First-principles data

Within HSE06 with spin-orbit coupling where it matters, averaged at 300 K, over all directions, CdZn2Te3 in Cc is found to have a ⟨m_h*⟩ (HSE06) of 0.49 m₀.
CdAl4As4Se in R3m was studied in HSE06 with spin-orbit coupling where it matters, averaged at 300 K, over all directions, where its ⟨m_h*⟩ (HSE06) equals 0.66 m₀.
Within HSE06 with spin-orbit coupling where it matters, averaged at 300 K, over all directions, InSbTe in Pnma is found to have a ⟨m_h*⟩ (HSE06) of 0.49 m₀.
Within HSE06 with spin-orbit coupling where it matters, averaged at 300 K, over all directions, β-cadmium indium selenide in I-4 is found to have a ⟨m_h*⟩ (HSE06) of 0.72 m₀.